Simulation summary

TaVNi₆ (space group Cmmm) (under uniaxial strain of +3% in the [100] direction) was studied in r2SCAN, where its lowest optical phonon at the zone centre (negative if imaginary) equals 104.0 cm⁻¹.
Within r2SCAN, YScN₂ (space group Pmmn) ((001) plane strained biaxially by -0.75%) is found to have a lattice constant a of 3.293 Å, a lattice constant b of 4.700 Å, a lattice constant c of 6.687 Å, a density of 5.194 g/cm³, a mean distance to the nearest neighbour of 2.296 Å and a shortest distance from Sc to its first shell of neighbours of 2.261 Å.